* reaction CuCl* → Cu* + Cl* on Al-terminated θ-CuAl2(001) precovered with 4.1 CH3 per nm², slab cell with a surface area of 1.46 nm²: RPBE//rev-vdW-DF2 (remark: this method puts whole depositions too far uphill; the surface itself rearranges; an adsorbed state may be short-lived; it may split as it lands; an adsorbed atom has sunk below the surface) reaction energy at infinite separation of the adsorbed species -0.62 eV
* clean W(110), reaction Hf(NMe2)4 → C8H23HfN4* + H* (by C-H scission; Hf(NMe2)4 = tetrakis(dimethylamido)hafnium) at a full inhibitor layer of (dimethylamino)trimethylsilane (bound by SiMe3(NMe2) → SiC5H14N* + ½ H2; 2.0 per nm²), in-plane cell area 1.48 nm²: optB88-vdW//r2SCAN+rVV10 (remark: not checked against measurements; the inhibitors move aside, over an unknown barrier) reaction energy from the separated reactants to the adsorbed products -0.38 eV
* Ru(0001), with a quarter layer of O in hcp hollows (2×2), reaction AlMe3 → AlMe2* + Me* (dissociative adsorption), 1.01 nm² cell: r2SCAN+rVV10 (remark: not checked against measurements) reaction energy relative to the separated reactants -2.34 eV
* decomposition of adsorbed Mo(N(CH3)2)(NH3) to adsorbed Mo(NH3) and N(CH3)2 on the (001) surface of β-Mo2N terminated by molybdenum and nitrogen: optB88-vdW//rev-vdW-DF2 (remark: this method puts whole depositions too far uphill) reaction energy at infinite separation of the adsorbed species 0.52 eV